First-principles data

With r2SCAN+U, we obtain for KCo<sub>3</sub>O<sub>6</sub> (space group P-31m, trigonal) a calculated smallest direct gap of 1.80 eV.
Calculations on Ba<sub>2</sub>PdSb (space group Fm-3m, cubic) with DFT-r2SCAN yield a formation energy of -0.81 eV per atom.
With VASP (LAK), we obtain for the GaInPAs/Ge heterojunction with cation–Ge interface bonds, Ga–Sn pairs and +1% strain in the Ge (remark: positive if it keeps its carrier in the second material) a valence band offset of 1.21 eV and an offset between the conduction band minima of -0.399 eV.
With DFT-PBEsol, we obtain for CaPtAl<sub>4</sub>Si<sub>2</sub> (space group P-3m1, trigonal) a density of 4.25 g cm⁻³ and a total DOS at the Fermi energy of 0.24 per eV per atom.